Calculated properties

r²SCAN+rVV10 predicts that a (10-10)-cut slab of B4 (wurtzite, P63mc) ZnO with 6 cationic layers and vacuum on both sides (2×1 surface cell, unpassivated surfaces, 1 Ga_Zn and 1 N_O co-doping per 34 Å² supercell, dopants in the first (outermost) cation layer) (remark: not checked against measurements) has a mean change on doping in the bond vectors of cation layer 1 (counted from the face near the dopants) of 0.09 Å, a mean change on doping in the bond vectors of cation layer 2 (counted from the face near the dopants) of 0.04 Å, a mean change on doping in the bond vectors of cation layer 3 (counted from the face near the dopants) of 0.01 Å, a mean change on doping in the bond vectors of cation layer 4 (counted from the face near the dopants) of 0.00 Å, a mean change on doping in the bond vectors of cation layer 5 (counted from the face near the dopants) of 0.00 Å and a mean change on doping in the bond vectors of cation layer 6 (counted from the face near the dopants) of 0.00 Å.

rev-vdW-DF2 gives Rh(hfac)(CO)2 adsorbed on Rh(211) precovered with 5.6 O per nm² (1.78 nm² cell, hfac: hexafluoroacetylacetonate) a longest C-F bond length within the adsorbate of 1.36 Å.

r2SCAN predicts that MgZnO2(Pmc21):Nb_Zn 6.25%, 1.3×10²¹ cm⁻³ (ordered alloy, neutral dopants in a periodic supercell, undoped r2SCAN lattice parameters, without SOC) (remark: not checked against measurements) has a mean energy of the minority-spin Nb d level in the conduction band (above the valence band edge) of 5.58 eV, a bottom of the minority-spin Nb d level in the conduction band (above the valence band edge) of 5.28 eV, a top of the minority-spin Nb d level in the conduction band (above the valence band edge) of 6.16 eV, a filling of the minority-spin Nb d level in the conduction band of 0.0 % and a share on Nb of the minority-spin Nb d level in the conduction band of 60 %.

RPBE//r²SCAN+rVV10 gives the reaction O-H* + Y(EtCp)3 → O-Y(EtCp)2* + EtCpH (first ligand exchange) on hydroxylated bixbyite Y2O3(111) (3.1 bridging OH nm⁻²) (1.94 nm² supercell) (remark: not checked against measurements) a reaction energy (from the separated reactants to the separated products) of 0.30 eV, a reaction energy (from the separated reactants to the separated products, at the best site found) of 0.02 eV, a reaction energy (from the separated reactants to the adsorbed products, before desorption) of 0.85 eV and a desorption energy of the gaseous product of -0.55 eV.

DD-PBE0 on HSE06 geometries predicts that a complex of oxygen-site chlorine and aluminum-site yttrium (ClO–YAl) in alpha-aluminium oxide (#167) (charge 0, spin 1/2, about C1 symmetry, nucleus: Al with 6 O at 1.83 to 2.02 Å, 2.89 Å from the atom with the most spin) (remark: this charge is never the stable one; the isotropic part lacks core polarization) has an isotropic ²⁷Al hyperfine coupling a of 14.4 MHz and an axial ²⁷Al hyperfine coupling b (A∥ = a + 2b) of 0.43 MHz.

CCSD(T)//ωB97X-D3(BJ) gives the gas-phase ion-pair formation e⁻ + Hf(NMe2)(OH)3 → Hf(OH)3⁻ + NMe2⁺ (rearranged) + e⁻ (remark: not checked against measurements) a thermochemical threshold energy at 0 K of 9.18 eV.

r²SCAN+rVV10 gives polar orthorhombic (Pca21) Hf0.5Zr0.5O2 with Gd on 12.5% of the cation sites and F on 6.25% of the anion sites (stress-free, one quasi-random Hf14Zr14Gd4O60F4 cell, uniform polarization reversal with oxygen crossing the cation planes, through Pbcm) (remark: 4f levels left out) a volume per cation site (at the transition state) of 33.88 Å³ and a calculated band gap (at the transition state) of 4.49 eV.

PBEsol ΔSCF on r²SCAN+rVV10 geometries predicts that a surface Hf atom (bonded to 5 O, and to O of the adsorbate; 0.8 Å below the adsorbate-free surface's top heavy atom) beside intact adsorbed N2O on clean m-HfO2(001) (θ = 0.95 nm⁻²) (remark: its lab check passed, but had no case like this; the surface is metastable, as it has a lower form; less sure for a transition metal in a compound) has a core-level Hf 4f7/2 binding-energy shift (relative to the substrate's own line) of 0.08 eV.

LAK ΔSCF on r²SCAN geometries predicts that an O atom (of a hydroxyl; neighbours In at 2.20 Å (which has 6 O), In at 2.22 Å (6 O), In at 2.37 Å (6 O); H at 1.020 Å; 1.02 Å from the defect) at interstitial H (charge -1; as a hydroxyl; nearest metals In at 2.5 Å, In at 2.5 Å, In at 2.7 Å, Zn at 2.8 Å and In at 2.9 Å) in indium zinc oxide (amorphous, 1 In per 1 Zn) (remark: a learned potential made the glass; it may ionize in a larger cell; metals trap two of the electrons, and in HSE06 such forms are almost never as stable as charge +1; without the cell's charged background, about 0.2 eV higher per unit of positive charge) has a core-level O 1s binding-energy shift (relative to its element's mean in the defect-free film) of 1.02 eV.

DD-RSH-CAM gives hafnium-site rhodium (RhHf) in ordered Hf0.5Zr0.5O2 (#4) (chemically ordered alloy) (remark: less sure for a partly filled d or f shell; an unsure finite-size correction) a transition level above valence band (-3/-5) of 5.56 eV and a transition level below conduction band (-3/-5) of 1.16 eV.

r²SCAN-D4//ωB97X-D3(BJ) gives the product complex of the gas-phase ligand exchange Ru(acac)2(CO)2 + AlCl3 → Ru(acac)Cl(CO)2 + Al(acac)Cl2 (singlet; acac: acetylacetonate) (remark: not checked against measurements) an enthalpy at 298 K relative to the separated reactants of -182.4 kJ/mol.

r²SCAN-D4/SMD//B3LYP-D4 gives wet-etch cleavage of the Si-C bond of SiF3-CH2OH by HF in water (cluster stand-in for an as-deposited or plasma-exposed low-k film) (plus 3 explicit H2O, etchant conc. 1 M, proceeding associatively) (remark: this method missed its lab check; the change with temperature is unreliable) a log10 of the Eyring rate per bond in s⁻¹ (80 °C, 1 mol/L of etchant) of -3.8.

DD-r²SCAN gives a complex of silicon-site scandium and silicon-site scandium (ScSi–ScSi) in 4H-silicon carbide (both on k sites of Si, spin moment 0 μB in charge state 0 and 1 μB in charge state -1, metastable in charge state -1) (remark: the spin is unsure; may be a broken-symmetry spin state) a transition level above valence band (0/-1) of 0.69 eV and a transition level below conduction band (0/-1) of 2.81 eV.

LAK on r²SCAN geometries gives an O atom (bonded to 3 Ga; 3.24 Å from the defect) at an O vacancy (charge +2; the missing O was bonded to 2 In, 1 Ga and 1 Zn; nearest metals In at 2.0 Å, Zn at 2.0 Å, In at 2.4 Å, Ga at 2.6 Å and Ga at 3.6 Å) in amorphous In-Ga-Zn-O (In:Ga:Zn = 2:3:1) (remark: such values missed their lab check; a learned potential made the glass) a quadrupole coupling C_Q of ¹⁷O of 5.15 MHz.

LAK on r²SCAN geometries predicts that an O atom (bonded to 1 In and 2 Ga; 2.72 Å from the defect) at interstitial H (charge -1; as H on metal; nearest metals Ga at 1.5 Å, In at 2.2 Å, Ga at 2.7 Å, Ga at 3.1 Å and Ga at 3.2 Å) in indium gallium oxide (amorphous, 1 In per 5 Ga) (remark: such values missed their lab check; a learned potential made the glass; usually not the lowest form at this charge) has a quadrupole coupling C_Q of ¹⁷O of -5.02 MHz.

r2SCAN gives an O atom (bonded to 2 Ga and 1 Zn; 3.14 Å from the defect) at an O vacancy (charge +2; the missing O was bonded to 3 Ga; nearest metals Ga at 1.5 Å, Ga at 2.0 Å, Ga at 2.8 Å, Ga at 3.0 Å and Ga at 3.4 Å) in amorphous Ga-Zn oxide (Ga:Zn = 5:1) (remark: such values missed their lab check; a learned potential made the glass) a quadrupole coupling C_Q of ¹⁷O of 4.18 MHz and a field-gradient asymmetry η of 0.17.

HSE06 (partly with r²SCAN force constants) + T-matrix and Boltzmann transport gives zinc-site gold (AuZn) in indium gallium zinc oxide (ZnInGaO4) (#160) (modeled as ordered, q = +1 defects at 1E20/cm³, no phonon scattering by electrons or holes) (remark: the same calculation in r2SCAN missed its lab check on dopants that give free carriers; the defect's scattering is probably a little low; the real, disordered material conducts heat much less well) a mean phonon-defect scattering rate (1.5 THz) of 6.8 ns⁻¹.

rev-vdW-DF2 predicts that an ordered monolayer of the carboxylic acid C9H18O2 (R-COOH → RCOO* + ½ H2, R = octyl) on clean Nb(110) (coverage 3.72 molecules nm⁻², 2 per surface cell) (remark: this kind of calculation missed its lab check; a carboxylate has bent over, and binds through its carbon too) has a monolayer thickness (from the uncoated surface's top atom to the molecules', not counting H) of 8.7 Å.

HSE06-D3(BJ)//r²SCAN+rVV10 gives the reaction O-Co(C5H5)* + NH3 → O-Co(NH2)* + CpH (co-reactant's ligand exchange; following O-H* + CoCp2 → O-Co(C5H5)* + CpH; the grafted Co is bonded to one O and one OH of the surface) on SiO2(101) surface (α-cristobalite) bearing 4.9 OH/nm² as single silanols (1.63 nm² supercell) (remark: not checked against measurements; the reference surface isn't in its lowest form) a desorption energy of the gaseous product of 0.56 eV.

ωB97X-D3(BJ) predicts that the gas-phase protolysis of the rhodium amidinate Rh(Me-amd)(CO)2 by CH3SH to give Rh(CH3S)(CO)2 + HMe-amd (HMe-amd: N,N'-dimethylacetamidine, Me-amd: N,N'-dimethylacetamidinate) has a Rh-N distance (reacting bond in the first reactant) of 2.07 Å, a Rh-N Mayer bond order (reacting bond in the first reactant) of 0.93, a Hirshfeld charge on the Rh in the first reactant of 0.22 e, a H-S distance (reacting bond in the second reactant) of 1.34 Å and a H-S Mayer bond order (reacting bond in the second reactant) of 0.98.

HSE06 predicts that beryllium at a substitutional site (BeSi) in silicon-I (charge -1, spin 1/2, about Cs symmetry, nucleus: Si with 4 Si at 2.36 to 2.38 Å, 5.78 Å from the atom with the most spin, mean of 2 alike) (remark: probably depends on the cell's size; the isotropic part lacks core polarization) has a principal ²⁹Si hyperfine value (smallest in size) of -6.62 MHz, a principal ²⁹Si hyperfine value (middle in size) of -6.97 MHz and a principal ²⁹Si hyperfine value (largest in size) of -22.3 MHz.

RPBE//rev-vdW-DF2 gives SiH3N(CH3)2* dissociation to SiH2N(CH3)2* and H* on the Ni/Si-terminated NiSi(111) surface at a preadsorbed CO coverage of 8.6 nm⁻² (supercell area of 1.16 nm²) (remark: the barrier may be too high, as the path starts above the reactants' lowest state; the surface itself rearranges; the layer rearranges into a higher form than its reference, and a lower one may exist) an energy of the transition state relative to the gas-phase reactant of 1.57 eV.

r²SCAN+rVV10 gives the reaction B-N + CH3OH → B-OCH3 + H-N of one molecule with one B-N bond in amorphous SiBCN with 8% H (modelled as Si28B24N54C8H10) (at one 1.45 Å bond picked for a low transition state, with the attacked B bonded to 3 N, and the leaving N to 1 H and 2 B at angles of 104° and 118° to the bond) (remark: the glass is a bond-switching model; this glass's gap and easiest reactions may be those of defects; the attacked bond doesn't fully break) a zero-point correction to the transition-state energy (relative to the free gas and the empty glass) of 0.00 eV and a zero-point correction to the reaction energy (from the free gas and the empty glass) of 0.13 eV.

r2SCAN gives silver diffusion via vacancies in dimolybdenum carbide (Mo2C) (#60) (on the Mo site, paired with a V_Mo, axes a < c < b) (remark: not checked against measurements) a solute-vacancy binding energy (positive if they attract) of 0.50 eV.

r2SCAN gives polar orthorhombic Hf0.5Zr0.5O2 (space group Pca2_1) with 3.12% of the cations replaced by Ga and 1.56% of the anions replaced by F (zero stress, one Zr16Hf15GaO63F special quasirandom structure (SQS)) (remark: not checked against measurements) a Hill bulk modulus of 205 GPa and a Hill shear modulus of 106 GPa.

PBEsol on r²SCAN geometries predicts that Be migration by the vacancy mechanism in TaN (P-6m2) (on N's site, paired with a vacancy of N) (remark: not checked against measurements; may not be converged with the cell's size) has a solute-vacancy binding energy (positive if they attract) of 0.72 eV.

PBEsol predicts that Mo substituting for Si at the (211) twin boundary in C11b WSi2 (one impurity atom per 0.85 nm²) (remark: not checked against measurements) has a Rice-Wang change in the work of separation per solute atom (negative if embrittling) (solute left where the cleavage finds it) of 0.52 eV.

HSE06 ΔSCF predicts that a Zr atom (bonded to 6 O at 2.01 to 2.15 Å; 2.2 Å from the defect's centre; 4.7 Å into the amorphous ZrO2 from the other interface) at an O vacancy (charge +2; 5.5 Å into the amorphous ZrO2 from the interface) in a stack of amorphous ZrO2 on amorphous Al2O3 (remark: atoms' shifts narrowly missed their lab check; one small model of the interface; includes a wider rearrangement of the stack) has a core-level Zr 3d binding-energy shift (relative to the mean line inside the amorphous ZrO2 without the defect) of 0.01 eV.

ωB97M-V/SMD//B3LYP-D4 predicts that the Si-O bond-breaking step in the wet etch of Si(OSiH3)(CH3)2-OSiH3 (low-k organosilicate glass cluster model) by aqueous HF with HCl (3 additional explicit water molecules, 1 M preassociated etchant, associative pathway) (remark: this method missed its lab check) has a Gibbs energy of the reactant complex relative to the separated reactants (25 °C) of 29.4 kJ/mol, a Gibbs energy of the first transition state relative to the separated reactants (Si-F forms and 3 H transfers, 25 °C) of 76.5 kJ/mol, a Gibbs energy of the intermediate relative to the separated reactants (adduct, 25 °C) of 65.1 kJ/mol and a Gibbs energy of the product complex relative to the separated reactants (25 °C) of 17.4 kJ/mol.

HSE06 predicts that Mg on Sc's site in cubic Sc2O3 (Ia-3) (on the Sc site with 6 O neighbours at a mean 2.12 Å, net spin 1 μB at charge 0 and 0 μB at charge -1, in a metastable form at charge 0) (remark: the same atoms are lower as another defect; from an extrapolated curve; such values missed their lab check) has a relaxation energy (charge 0, from the geometry of charge -1) of 1.10 eV and a Huang Rhys factor (charge 0, from the geometry of charge -1) of 24.

PBEsol gives a single Co adatom on one layer of pseudomorphic Rh on Ir(111) (remark: the same calculation in r2SCAN+rVV10 missed its lab check on metal adatoms; the added element's arrangement is assumed) an adsorption energy from the free atom (negative if bound) of -4.365 eV.

HSE06-D3(BJ)//r²SCAN+rVV10 gives the etch step (*Ge)(*Si)GeF2 + HF(g) → (*Ge)GeF3 + *SiH (HF breaking the Ge-Si back bond; once the site has reacted with 1 F2) on Si0.5Ge0.5(100)-(2×1):F (one F per dimer atom) (Ge site (starting bonds F 1.72, F 1.78, Si 2.40, Ge 2.43 Å) whose 2.40 Å bond is broken, cell area 1.22 nm²) (remark: its k-points omit Γ, so the gap may be too wide; one random arrangement of the alloy) a calculated gap of the thin slab with its surface states (before the step) of 1.91 eV, a highest occupied level of the slab (before the step, relative to vacuum) of -7.36 eV, a lowest unoccupied level of the slab (before the step, relative to vacuum) of -5.45 eV, a calculated gap of the thin slab with its surface states (at the transition state) of 1.67 eV and a calculated gap of the thin slab with its surface states (with the products adsorbed) of 2.04 eV.